DFT results

Calculations on monoclinic In4Sc6Ag5Li5O20 (C2/m) with DFT-r2SCAN yield a formation enthalpy of -2.3 eV per atom.
Calculations on monoclinic La2Si2O7 (P21/c) with DFT-HSE06 yield a total (electronic + ionic) dielectric constant of 14.
With DFT-r2SCAN, we obtain for tetragonal OsGa3Cu4Te8 (P-4) a volume per atom of 27 A^3/atom.
With r2SCAN+U, we obtain for Ba5SrFe4O12 (Cmmm) a volume per atom of 15 A^3/atom.
Calculations on orthorhombic CuCsS (Pnma) with r2SCAN+rVV10 yield a calculated band gap of 1.0 eV.
Calculations on orthorhombic Al2CoLa (Cmcm) with DFT-PBEsol yield an incompressibility of 82 GPa.
With DFT-r2SCAN, we obtain for hexagonal Mn2GeC (P63/mmc) a mass density of 7.20 g/cm³, a decomposition energy (negative if stable) of 72 meV atom⁻¹, a cohesive energy (E_coh) of 4.56 eV per atom and a total DOS at the Fermi energy of 0.12 per eV per atom.
Calculations on monoclinic GaSrNaO3 (Cc) with DFT-r2SCAN yield a shear modulus of elasticity of 26 GPa and an elastic modulus (E) of 69 GPa.